DFT results

We ran HSE06//r2SCAN+rVV10 on GaN(10-10), with one NH2 on each top Ga and one H on each top N, after adsorbing 8.1 HCl per nm² (0.99 nm² cell) and found that its modification-induced vacuum level shift, measured against the potential deep inside the slab is 1.81 eV.
We ran r2SCAN with HSE06 band edges + a polaron self-interaction correction on selenium-site tin (Sn_Se) in Zn₇MgSe₈ in F-43m (ordered-alloy host, Wyckoff position 16e, coordinated by 4 Zn atoms (mean bond length 2.47 Å)) (remark: may be too deep; a charge may not be stable; the host's gap may be too narrow) and found that its (-1/-2) thermodynamic transition level above the valence band edge is 2.39 eV and its (-1/-2) thermodynamic transition level below the conduction band edge is 0.11 eV.
We ran r²SCAN on a Ga atom (bonded to 4 O; 3.69 Å from the defect) at interstitial H (charge -1; as a hydroxyl; nearest metals In at 2.6 Å, Zn at 2.6 Å, In at 2.7 Å, Ga at 2.8 Å and Ga at 3.0 Å) in amorphous mixed oxide of indium, gallium and zinc in the atomic proportions 3:2:1 (remark: such values missed their lab check; a learned potential made the glass; it may ionize in a larger cell; metals trap two of the electrons, and in HSE06 such forms are almost never as stable as charge +1) and found that its C_Q (e²qQ/h) of ⁷¹Ga is 16.0 MHz and its η_Q is 0.47.
We ran r2SCAN+rVV10 on a short-circuited Mo(110)/ZrO₂(001)/Mo(110) capacitor with a polar Pca2_1 film (8 cation planes thick, bcc Mo strained to fit the film, abrupt single-domain model, polarization counted from cubic fluorite, with 1/2 O added for each outermost cation at its top interface, polarized away from the top interface, planes counted from the interface that the polarization points away from) (remark: not checked against measurements) and found that its out-of-plane polar cation–anion displacement in cation layer 7 is 0.30 angstrom.
We ran DD-RSH-CAM on antimony-site tin (Sn_Sb) in AlGaSb₂ in P-4m2 (chemically ordered alloy) (remark: this method missed its lab check) and found that its max. stable charge state q is 0.00 e and its lowest stable net charge is -1 e.
When one N atom on free-standing graphene with a 21.8° tilt boundary of pentagons and heptagons is calculated with r2SCAN+rVV10 (remark: bonds of the sheet break open; only between two bound sites, not for getting free; leaving the opening costs more), the zero-point vibrational correction to the crossing barrier from the adsorbed minimum is 0.01 eV.
When the removal of one surface atom as H2O(g) on rearranged hydroxylated (OH-terminated) hexagonal La₂O₃(0001) surface at an adsorbed HF coverage of 3.3 nm⁻² (A = 1.20 nm² per surface cell) is calculated with r2SCAN+rVV10 (remark: not checked against measurements; a rebuilt layer, which a real surface needn't reach; an upper bound), the lowest-energy removal cost among the sites examined, any ligands taken off the surface is 1.58 eV.
We ran HSE06-D3(BJ)//r2SCAN+rVV10 on the reaction NH2* + H2O → OH* + NH3 (surface group's replacement) on amorphous Si2N2O with 1.7 NH2, 3.4 OH and 3.4 NH per nm² (lateral cell size 1.18 nm²) (remark: not checked against measurements; one patch of a glass that a learned potential made) and found that its adsorption energy prior to reaction (negative values indicate binding) is -0.86 eV and its ΔE_rxn (separated reactants → separated products, best site found) is -0.45 eV.
When the Si–N bond-breaking reaction with two HF in aqueous etching of SiCN, modeled by the Si(CH₃)₂(NH₂)-NHSiH₃ cluster (extra explicit H2O: 3, etchant: 1 mol/L, preassociated, mechanism: associative) is calculated with ωB97M-V/SMD//B3LYP-D4 (remark: this method missed its lab check), the ΔG of the product complex vs. separated reactants (25 °C) is -81.4 kJ/mol.
When a lithium–carbon defect pair (Liᵢ–C_O) in monoclinic Ga₂O₃ (charge +1, on the O site with 3 Ga at 1.84 to 1.94 Å, atom: Ga with 3 O at 1.82 to 1.93 Å, 1 C at 1.93 Å and 1 Li at 2.47 Å, 1.9 Å from the defect) is calculated with r²SCAN, the net Bader charge on Ga in the ground state is 1.66 e and the Δq_Bader(Ga) relative to the pristine bulk is -0.25 e.
We ran optB88-vdW//rev-vdW-DF2 on the reaction SiH2I2* → SiH2I* + I* on Si-terminated NbSi2(10-12) precovered with 3.9 N(CH3)2 per nm² (1.53 nm² cell) (remark: not checked against measurements; an adsorbed state may be short-lived; it may split as it lands; the layer rearranges into a higher form than its reference, and a lower one may exist) and found that its ΔE_rxn (species adsorbed separately) is -0.77 eV.
When the gas-phase addition MoO2Cl2 + SiH3N(CH3)2 → MoO(N(CH3)2)(SiH3O)Cl2 is calculated with ωB97X-D3(BJ), the q(Mo) (Hirshfeld, product) is 0.88 e and the q(Si) (Hirshfeld, product) is 0.36 e.
When Si on Zr's site next to a vacancy of O in monoclinic ZrO2 in P21/c (charge +1, spin 1/2, on the O site with 3 Zr at a mean 2.09 Å, about C1 symmetry, nucleus: Zr with 6 O at 2.03 to 2.29 Å, with the most spin) is calculated with HSE06 (remark: this charge is never the stable one), the atomic spin population (Voronoi partitioning) is 0.328 electrons, the integrated s spin density inside the atomic PAW sphere is 0.035 electrons, the p-projected spin magnetization within the atom's PAW sphere is 0.008 electrons, the d-orbital spin population in the atom's PAW sphere is 0.131 electrons and the atomic f spin population ρ_f (PAW sphere) is 0.001 electrons.
We ran HSE06 on a zinc–gallium defect pair (Zn_Ga–Ga_As) in zinc-blende GaAs in F-43m (charge 0, spin 1/2, about Cs symmetry, nucleus: Ga with 3 As at 2.42 to 2.47 Å and 1 Ga at 2.50 Å, 2.5 Å from the atom with the most spin, mean of 2 alike) (remark: probably depends on the cell's size; the isotropic part lacks core polarization) and found that its principal value of A(⁶⁹Ga) closest to zero is 129 MHz, its intermediate-magnitude principal value of the ⁶⁹Ga hyperfine tensor is 132 MHz and its largest-magnitude principal value of the ⁶⁹Ga hyperfine tensor is 258 MHz.
We ran r2SCAN+rVV10 on layered hexagonal (held flat) AlN with Li on 12.5% of the cation sites and Ta on 12.5% of the cation sites (stress-free, one quasi-random Al36Li6Ta6N48 cell) (remark: not checked against measurements) and found that its energy difference from the wurtzite phase, E − E_wurtzite is 42.6 meV per formula unit.
We ran r²SCAN on As on Al's site in α-Al2O3 in R-3c (net spin 1 μB at charge -3 and 0 μB at charge -4, in a metastable form at charge -4) (remark: one charge is never the lowest (negative U); an unsure charge correction; such values missed their lab check) and found that its full width at half maximum of the emission band at 0 K for hole capture at charge -4 is 0.69 eV.
We ran TASK on Ga_Hf near the a-HfO₂/a-InGa₃Zn₂O₈ interface (d = 1.5 Å from interface 2 into a-HfO₂, local coordination 6 × O) (remark: one site in one model; includes a wider rearrangement of the stack; involves a charge at which the stack's own anions bond to each other; the same calculation in HSE06 missed its lab check) and found that its effective correlation energy U_eff at charge state 0 is 0.39 eV.
When a neutral S atom on Ge's site in clean Ge(111)-2×2 with adatoms (1.66 nm² cell) is calculated with r2SCAN+rVV10 (remark: this method missed its lab check), the segregation energy L6 → L1 (3-fold), negative = favourable is -2.04 eV and the E_seg(6→3), negative = favourable is -1.18 eV.
We ran harmonic transition-state theory on optB88-vdW//rev-vdW-DF2 on the reaction MoO2Br2* → MoOBr2* + O* on Si-terminated tetragonal MoSi2(112) precovered with 6.5 Br per nm² (1.24 nm² cell) (remark: the same calculation in rev-vdW-DF2 missed its lab check on clean surfaces' barriers; the layer has a lower arrangement that the search missed; the saddle has no imaginary mode on a rigid slab; the surface itself rearranges; may be too fast, as any rise to the separated fragments isn't counted) and found that its common logarithm of the reaction probability per surface collision from the gas phase at 300 °C, layer blocking not included is 0.0.
When CH3CH(CH3)OH adsorbed on Ir(111) precovered with 1.9 (MeCp) per nm² (1.61 nm² cell) is calculated with optB88-vdW//rev-vdW-DF2 (remark: the same calculation in rev-vdW-DF2 missed its lab check on clean surfaces), the adsorbate binding energy (negative = attractive) is -0.77 eV.
We ran HSE06 on r2SCAN geometries on a Ga atom (bonded to 4 O; to 5 O without the defect; 3.90 Å from the defect) at interstitial H (charge -1; as a hydroxyl; nearest metals Ga at 2.4 Å, Ga at 2.4 Å, Ga at 2.7 Å, Zn at 2.8 Å and Ga at 3.1 Å) in amorphous oxide of Ga and Zn in the atomic ratio 2:1 (remark: such values missed their lab check; a learned potential made the glass; metals trap two of the electrons; includes a lasting rearrangement of the glass; the sign means little, as η is near 1) and found that its C_Q (e²qQ/h) of ⁷¹Ga is 11.1 MHz.
When an O atom (bonded to 4 In; 3.98 Å from the defect) at interstitial H (charge -1; as a hydroxyl; nearest metals Zn at 2.4 Å, In at 2.6 Å, In at 2.7 Å, Zn at 2.8 Å and In at 2.9 Å) in amorphous In-Zn oxide (In:Zn = 2:1) is calculated with r²SCAN (remark: not checked against measurements; a learned potential made the glass; it may ionize in a larger cell; metals trap two of the electrons, and in HSE06 such forms are almost never as stable as charge +1; includes a lasting rearrangement of the glass; without the cell's charged background, about 0.2 eV higher per unit of positive charge; with the core hole its sign may differ), the initial-state O 1s core-level binding energy shift relative to the O average in the defect-free film is 0.45 eV and the initial-state O 1s core-level shift (CLS) from the same atom's binding energy in the pristine structure is 0.14 eV.
When an Al atom (bonded to 3 O at 1.67 to 1.78 Å and 1 F at 1.76 Å; bonded to the added F; 1.2 Å into the amorphous Al2O3 from the interface) at an O vacancy with added 2 F (charge 0; 1.8 Å into the amorphous Al2O3 from the interface) in a stack of a-Al₂O₃ on a-SiO₂ is calculated with HSE06 ΔSCF (remark: atoms' shifts narrowly missed their lab check; one small model of the interface; includes a wider rearrangement of the stack; the frozen core made Al's shifts 12% off in test molecules), the Al 2p core-level shift with respect to the mean binding energy in the interior of a-Al₂O₃ without the defect is 0.82 eV.
When an ordered monolayer of the carboxylic acid C5H10O2 (R-COOH → RCOO* + H*, R = butyl, H* on a surface anion) on unfunctionalized MgO(100) (3.25 molecules per square nanometre, with 2 in the computational cell) is calculated with rev-vdW-DF2 (remark: not checked against measurements), the energy of reaction per attached molecule starting from the unfunctionalised substrate and the gas (negative if downhill) is -1.68 eV and the monolayer formation energy per unit area from the uncoated surface and the gas (negative if favourable) is -5.4 eV/nm².